A (001) slab of Ca(NH₂)₂ (space group C2/m) was studied in r²SCAN+rVV10, where its valence band maximum below the vacuum level equals 4.37 eV.
Within r²SCAN+rVV10, a (101̄4) slab of CsTaB₆O₁₂ (space group R3̄) is found to have a valence band maximum below the vacuum level of 7.08 eV.
Within r²SCAN+rVV10, a (100) slab of AlTaO₄ (space group I4₁md) is found to have a valence band maximum below the vacuum level of 8.01 eV.
Within r²SCAN+rVV10, the (011) surface of BaIn2Te4 (space group Cccm) is found to have a valence band maximum below the vacuum level of 5.76 eV.
A (101̄2) slab of NaF (space group P6₃/mmc) was studied in r²SCAN, where its valence band maximum below the vacuum level equals 6.54 eV.
A (001) slab of SmSCl (space group Pmmn) was studied in vdW-DF-cx (remark: 4f levels left out), where its valence band maximum below the vacuum level equals 6.72 eV.
A (001) slab of CsInTi₂O₆ (space group P1̄) was studied in r²SCAN+rVV10, where its valence band maximum below the vacuum level equals 3.79 eV.
Within r²SCAN, a (011̄3) slab of Li₂SrO₂ (space group P3̄m1) is found to have a valence band maximum below the vacuum level of 3.88 eV.
Within r²SCAN, a (100) slab of spinel-like LiCoO₂ (nonmagnetic calculation) is found to have a valence band maximum below the vacuum level of 4.52 eV.
A (0001) slab of YI₃ (space group R3̄) was studied in r²SCAN+D4, where its valence band maximum below the vacuum level equals 6.83 eV.
The (110) surface of ScPO4 (space group Cmcm) was studied in r²SCAN, where its valence band maximum below the vacuum level equals 6.13 eV.
Within r²SCAN+rVV10, a (010) slab of Li₂CdCl₄ (space group Pbam) is found to have a valence band maximum below the vacuum level of 8.49 eV.